## amorphous phase of In-Ga-Zn-O with 1:1:4 cation stoichiometry, Zn atom (bonded to 4 O; 3.32 Å from the defect) at an O vacancy holding one H (charge -1; as H on metal; the missing O was bonded to 1 In and 2 Zn; nearest metals Zn at 1.6 Å, Zn at 1.8 Å, In at 1.8 Å, Zn at 2.8 Å and In at 2.9 Å)
HSE06 on r2SCAN geometries results
remark: such values missed their lab check; a learned potential made the glass; metals trap two of the electrons, and in HSE06 such forms are almost never as stable as charge +1
⁶⁷Zn quadrupolar coupling constant C_Q: 15.3 MHz

## polar Pca2₁ ZrO₂ with cation-site fractions of 6.25% La and 6.25% Ta, (001) epitaxial film, biaxial strain of -2%, alloy modelled by one Zr₂₈La₂Ta₂O₆₄ SQS, spatially uniform switching where the spacer layers turn polar and the polar layers turn into spacers
r2SCAN+rVV10 results
remark: not checked against measurements
switching barrier Eb: 31.9 meV per formula unit
ΔE between final and initial polarization states, E_final − E_initial, with dopants kept on their original sites: -3.8 meV per formula unit
spontaneous polarization Ps (half the switched charge along c): 57.9 μC/cm²

## reaction of Nb(CH₃)₃Cl₂ with N₂H₄ to form Nb(NH₂NH)(CH₃)₃Cl and HCl in the gas phase
ωB97X-D3(BJ) results
entropy of activation at 298 K and 1 bar (singlet pathway, from separated reactants): -177.5 J/(mol K)
zero-point energy correction to the activation enthalpy from separated reactants (singlet pathway): -5.1 kJ/mol

## clean amorphous InGaZnO₄ surface, C atom (in C9H17N2Zr; bonded to 3 H and N; one of 4 alike) of reacted ZrCp(NMe2)3 (split into C9H17N2Zr (on O and Zn) and C2H6N (on Ga)), adsorbed at an areal density of 0.86/nm²
HSE06 ΔSCF on r2SCAN+rVV10 geometries results
remark: not checked against measurements; one small patch, and a learned potential made the glass; other products may be lower
C 1s core-level shift relative to C bonded to 3 H and N in gas-phase ZrCp(NMe2)3: 0.92 eV

## Si2N2O (Cmc21), C on N's site next to C on N's site, charge 0, spin 1, about C1 symmetry, nucleus: C with 3 Si at 1.80 to 1.81 Å, part of the defect, 2.88 Å from the atom with the most spin
r2SCAN on HSE06 geometries results
Voronoi atomic spin population ρ: 0.786 electrons

## diffusion of the pair of substitutional Ti and a vacancy on Al sites along the Σ3 (112)[1-10] symmetric tilt grain boundary in CsCl-type IrAl
r2SCAN results
remark: not checked against measurements
diffusion barrier along [1-10]: 2.82 eV
diffusion barrier along [11-1]: 3.73 eV
lowest activation energy for migration along the boundary minus that in the bulk: -0.86 eV
migration barrier in the easiest direction minus the bulk's, plus the segregation energy: -0.80 eV

## diffusion of Zr along the Cu(111)–Ti(0001) coincidence boundary, 4:3 coincidence cell, rotation angle 30°, Ti strained by -0.6% and -0.6%
RPBE results
remark: the same calculation in r2SCAN missed its lab check; an idealized interface; may depend on the cell's width
diffusion activation energy along [-101], including any defect formation: 1.05 eV
diffusion activation energy along [1-21], including any defect formation: 1.05 eV
activation energy difference relative to bulk diffusion, along the easiest direction: -0.33 eV
activation energy in the easiest direction minus the bulk value, plus the segregation energy: -0.49 eV

## GaN(0001) (0.75 ML OH + 0.25 ML H₂O, occupying all Ga top sites), etch step *Ga + *OH + HBr(g) → *Ga-Br + H2O(g) (HBr turning OH into H2O), 1.05 nm² slab cell
RPBE//r2SCAN+rVV10 results
remark: not checked against measurements; a better way to the gas may need less; other bonds change too; the polar slab has an unscreened field; the surface is metastable, as it has a lower form
product desorption energy: -0.62 eV

## clean β-Si₃N₄ (0001) surface after reconstruction, one impact of a neutral 5 eV Cl atom, incidence angle 0° from the normal, aimed 0.1 Å from the highest Si, line passing an Si (0.6 Å below the top) at 0.10 Å and an N (at the top) at 1.66 Å, 0 K
r2SCAN molecular dynamics results
remark: one trajectory, not a mean
max. Cl depth relative to the highest host atom (positive below, negative above): -1.08 Å
minimum projectile–N separation during the impact: 2.18 Å
minimum projectile–Si separation during the impact: 1.66 Å
highest recoil energy among the slab's silicon atoms: 2.25 eV
highest recoil energy among the slab's nitrogen atoms: 0.90 eV

## MoBr₄(g) + 6 SiH₂I₂(g) → MoSi₂(s) + SiBr₄(g) + 3 SiI₄(g) + 6 H₂(g)
optB88-vdW//rev-vdW-DF2 results
remark: this method missed its lab check, putting depositions too far uphill
reaction energy from total electronic energies: -3.32 eV
reaction free energy at 200 °C with each gas at 1 bar: -4.14 eV
reaction free energy at 300 °C with each gas at 1 bar: -4.28 eV
reaction free energy at 400 °C with each gas at 1 bar: -4.43 eV

## gas-phase ion-pair formation e⁻ + Sc(tBu)Cl2 → Sc(tBu)Cl⁺ + Cl⁻ + e⁻
ωB97M-V//ωB97X-D3(BJ) results
remark: not checked against measurements
thermochemical threshold Eth(0 K): 7.53 eV

## amorphous In-Ga-Zn oxide (In:Ga:Zn = 3:1:1), O atom (bonded to 1 In, 1 Ga and 1 Zn; 2.76 Å from the defect) at an O vacancy with one H 2.9 Å away (charge -1; as H on metal; the missing O was bonded to 2 In, 1 Ga and 1 Zn; the metals nearest to the vacant site are In at 1.4 Å, Ga at 1.7 Å, In at 2.5 Å, Zn at 2.5 Å and In at 3.6 Å)
r2SCAN results
remark: such values missed their lab check; a learned potential made the glass; metals trap two of the electrons, and in HSE06 such forms are almost never as stable as charge +1
oxygen-17 quadrupolar coupling C_Q: 4.19 MHz
quadrupolar asymmetry parameter ηQ: 0.71